Computed values

With MS-B86bl, we obtain for CaNi2O5 [Cmcm] (remark: not the ground state; doubtful: it includes the strain energy of another functional's geometry) a formation energy from the elements of -1.1 eV/atom.

With DFT-HSE06, we obtain for MgRh2Al [P4/mmm] (remark: doubtful: it includes the strain energy of another functional's geometry) a formation energy from the elements of -1.1 eV/atom.

Calculations on Mg2CdZnTe4 [Cm] with DFT-r2SCAN (remark: doubtful: it includes the strain energy of another functional's geometry) yield a formation energy from the elements of -0.8 eV/atom.

With r²SCAN+D4, we obtain for a nanosheet of BaBi2F12 [P-1] (1-layer) a formation energy from the elements of -2.5 eV/atom.

With r²SCAN+SOC, we obtain for La2RhSn4 [Amm2] (remark: doubtful: it includes the strain energy of another functional's geometry) a formation energy from the elements of -0.8 eV/atom.

With BEEF-vdW, we obtain for φ-AgIn2 (remark: doubtful: it includes the strain energy of another functional's geometry) a formation energy from the elements of 0.0 eV/atom.

With rVV10, we obtain for IrBiS [Pca2_1] (remark: doubtful: it includes the strain energy of another functional's geometry) a formation energy from the elements of -0.3 eV/atom.

Calculations on SnNi2Se3 [P-3m1] with GAM yield a formation energy from the elements of 0.0 eV/atom.